Calculated properties

compound  case  functional  remark  result
amorphous indium gallium zinc oxide with an atomic ratio of In:Ga:Zn = 2:1:2  O atom (bonded to 3 In and 1 Ga; 3.25 Å from the defect) at an O vacancy holding two H (charge +2; as one H on metal and a hydroxyl; the missing O was bonded to 1 In, 1 Ga and 2 Zn; nearest metals Zn at 1.8 Å, Zn at 2.0 Å, Ga at 2.2 Å, In at 2.9 Å and Zn at 3.3 Å)  HSE06 on r²SCAN geometries  such values missed their lab check; a learned potential made the glass  quadrupole coupling C_Q of ¹⁷O 2.95 MHz
amorphous Ga-Zn oxide (Ga:Zn = 1:1)  O atom (bonded to 1 Ga and 3 Zn; 3.11 Å from the defect) at interstitial H (charge -1; as a hydroxyl; nearest metals Ga at 2.4 Å, Zn at 2.4 Å, Zn at 2.7 Å, Zn at 3.1 Å and Zn at 3.2 Å)  r2SCAN  such values missed their lab check; a learned potential made the glass; metals trap two of the electrons, and in HSE06 such forms are almost never as stable as charge +1; includes a lasting rearrangement of the glass  quadrupole coupling C_Q of ¹⁷O -1.85 MHz; field-gradient asymmetry η 0.34
amorphous ternary oxide containing indium and gallium in a mole ratio of 1 to 5  O atom (bonded to 3 Ga at 1.84 to 2.07 Å), pristine structure from quench run 1  r²SCAN with semicore states  such values missed their lab check; a learned potential made the glass  quadrupole coupling C_Q of ¹⁷O -3.87 MHz
amorphous indium gallium zinc oxide with an atomic ratio of In:Ga:Zn = 3:1:2  O atom (bonded to 2 In, 1 Ga and 1 Zn at 1.90 to 2.15 Å), pristine structure from quench run 3  r²SCAN with semicore states  such values missed their lab check; a learned potential made the glass  quadrupole coupling C_Q of ¹⁷O 1.35 MHz
amorphous ternary oxide containing gallium and zinc in a mole ratio of 1 to 5  O atom (bonded to 4 Zn at 1.95 to 2.07 Å), pristine structure from quench run 1  r2SCAN  such values missed their lab check; a learned potential made the glass  quadrupole coupling C_Q of ¹⁷O -1.66 MHz; field-gradient asymmetry η 0.45
reduced-density amorphous InGaZnO<sub>4</sub> (ρ = 5.53 g cm⁻³)  O atom (bonded to 1 In, 2 Ga and 1 Zn; 3.69 Å from the defect) at an O vacancy holding one H (charge +1; as H on metal; the missing O was bonded to 1 In and 2 Ga; nearest metals Ga at 1.7 Å, In at 2.2 Å, Ga at 2.5 Å, Zn at 3.0 Å and Ga at 3.5 Å)  LAK on r²SCAN geometries  such values missed their lab check; a learned potential made the glass  quadrupole coupling C_Q of ¹⁷O 2.21 MHz
amorphous ternary oxide containing gallium and zinc in a mole ratio of 5 to 1  O atom (bonded to 3 Ga at 1.81 to 1.90 Å), pristine structure from quench run 1  HSE06 on r²SCAN geometries  such values missed their lab check; a learned potential made the glass  quadrupole coupling C_Q of ¹⁷O 5.74 MHz
amorphous indium gallium zinc oxide with an atomic ratio of In:Ga:Zn = 4:1:1  O atom (bonded to 2 In and 2 Zn; to 2 In, 1 Ga and 1 Zn without the defect; 2.95 Å from the defect) at an O vacancy (charge +2; the missing O was bonded to 3 In and 1 Zn; nearest metals In at 2.4 Å, In at 2.6 Å, Zn at 2.6 Å, In at 2.7 Å and In at 3.3 Å)  LAK on r²SCAN geometries  such values missed their lab check; a learned potential made the glass  quadrupole coupling C_Q of ¹⁷O 3.38 MHz
amorphous ternary oxide containing indium and gallium in a mole ratio of 2 to 1  O atom (bonded to 4 In; 4.00 Å from the defect) at interstitial H (charge +1; as a hydroxyl; nearest metals In at 2.6 Å, In at 2.6 Å, In at 2.9 Å, In at 3.2 Å and Ga at 3.4 Å)  r2SCAN  such values missed their lab check; a learned potential made the glass  quadrupole coupling C_Q of ¹⁷O -3.47 MHz; field-gradient asymmetry η 0.62
amorphous In-Ga-Zn oxide (In:Ga:Zn = 1:1:4)  O atom (bonded to 1 In, 1 Ga and 2 Zn; 3.96 Å from the defect) at interstitial H (charge +1; as a hydroxyl; nearest metals Zn at 2.5 Å, Zn at 2.5 Å, In at 2.6 Å, Zn at 2.7 Å and In at 2.7 Å)  HSE06 on r²SCAN geometries  such values missed their lab check; a learned potential made the glass; includes a lasting rearrangement of the glass  quadrupole coupling C_Q of ¹⁷O 3.93 MHz
amorphous indium gallium zinc oxide with an atomic ratio of In:Ga:Zn = 1:2:1  O atom (bonded to 2 Ga and 1 Zn; 3.81 Å from the defect) at an O vacancy holding two H (charge 0; as two H on metals; the missing O was bonded to 3 In; nearest metals In at 2.1 Å, In at 2.1 Å, In at 2.1 Å, Ga at 3.2 Å and Zn at 3.7 Å)  HSE06 on r²SCAN geometries  such values missed their lab check; a learned potential made the glass  quadrupole coupling C_Q of ¹⁷O 5.72 MHz
amorphous indium gallium zinc oxide with an atomic ratio of In:Ga:Zn = 10:1:1  O atom (bonded to 2 In and 1 Ga; to 3 In and 1 Ga without the defect; 3.74 Å from the defect) at interstitial H (charge -1; as H on metal; nearest metals In at 1.8 Å, In at 2.7 Å, In at 2.7 Å, In at 3.1 Å and In at 3.1 Å)  r2SCAN  such values missed their lab check; a learned potential made the glass; usually not the lowest form at this charge  quadrupole coupling C_Q of ¹⁷O 4.26 MHz; field-gradient asymmetry η 0.47
amorphous indium gallium zinc oxide with an atomic ratio of In:Ga:Zn = 1:3:2  O atom (bonded to 1 In, 1 Ga and 2 Zn; 2.58 Å from the defect) at an O vacancy holding two H (charge 0; as two H on metals; the missing O was bonded to 1 Ga and 3 Zn; nearest metals Ga at 1.8 Å, Zn at 2.0 Å, Zn at 2.2 Å, Zn at 2.2 Å and Ga at 3.0 Å)  r2SCAN  such values missed their lab check; a learned potential made the glass; the sign means little, as η is near 1  quadrupole coupling C_Q of ¹⁷O 3.26 MHz; field-gradient asymmetry η 0.97
amorphous ternary oxide containing indium and gallium in a mole ratio of 3 to 1  O atom (bonded to 2 In and 1 Ga; to 3 In and 1 Ga without the defect; 2.42 Å from the defect) at an O vacancy holding one H (charge +1; as H on metal; the missing O was bonded to 4 In; nearest metals In at 2.1 Å, In at 2.2 Å, In at 2.3 Å, In at 3.0 Å and Ga at 3.3 Å)  LAK on r²SCAN geometries  such values missed their lab check; a learned potential made the glass  quadrupole coupling C_Q of ¹⁷O 3.91 MHz
amorphous indium gallium zinc oxide with an atomic ratio of In:Ga:Zn = 5:1:6  O atom (bonded to 1 In, 1 Ga and 2 Zn; 3.54 Å from the defect) at an O vacancy holding one H (charge +1; as H on metal; the missing O was bonded to 2 In and 2 Zn; nearest metals Zn at 2.0 Å, In at 2.2 Å, Zn at 2.2 Å, In at 2.3 Å and Ga at 3.7 Å)  HSE06 on r²SCAN geometries  such values missed their lab check; a learned potential made the glass  quadrupole coupling C_Q of ¹⁷O 3.02 MHz
amorphous In-Ga-Zn oxide (In:Ga:Zn = 2:2:1)  O atom (bonded to 3 In and 1 Ga; 3.76 Å from the defect) at interstitial H (charge -1; as a hydroxyl; nearest metals Ga at 2.6 Å, In at 2.6 Å, Ga at 2.6 Å, In at 2.7 Å and Ga at 3.1 Å)  LAK on r²SCAN geometries  such values missed their lab check; a learned potential made the glass; it may ionize in a larger cell; metals trap two of the electrons, and in HSE06 such forms are almost never as stable as charge +1  quadrupole coupling C_Q of ¹⁷O 3.42 MHz